Simulation summary

* (110) TaRhAl2 surface (P4/mmm), thickness t = 16.5 Å: SOGGA work function 4.49 eV
* TiTa2Si2 (P4/mbm), antimony-for-silicon substitution, 1 out of 12: HSE06 energy of substitution 2.76 eV
* WSi2C3, (010) film, about 14 Å thick (on the ordered crystal's own axes): PBEsol mean density of states in a window of roughly ±0.2 eV centred on E_F 0.322 states/eV per atom
* HfTiW14 (Cmmm), neutral W vacancy (site 5 of 6), 32-atom cell, from the pure elements: vdW-DF2 (remark: doubtful: it includes the strain energy of another functional's geometry) ΔE_f 3.11 eV
* Hf3TaNi2 (Fmm2), neutral nickel-on-hafnium antisite (next to 7 Hf, 4 Ni and 4 Ta), periodic cell with 36 atoms: r2SCAN mean outward NN displacement Δr around the defect -0.052 angstrom, largest displacement magnitude among host-lattice atoms 0.382 angstrom
* SrNi2Zn3 (P6/mmm), iron-for-nickel substitution, 1 out of 12: r2SCAN mean density of states in a window of roughly ±0.4 eV centred on E_F 0.491 states/eV per atom, spin polarisation near the Fermi level -2.98 %, total spin magnetic moment of the cell 2.198 μB, maximum spin magnetic moment on a single atom 2.864 μB
* Nb2In (I4/mmm), tantalum-for-niobium substitution, 1 out of 18: HSE06 energy of substitution 0.15 eV
* Fe3Pt2Ni3 (Pmmm), neutral nickel vacancy (next to 4 Fe, 4 Ni and 4 Pt), periodic cell with 32 atoms: r2SCAN (remark: doubtful) total spin magnetic moment of the cell 48.06 μB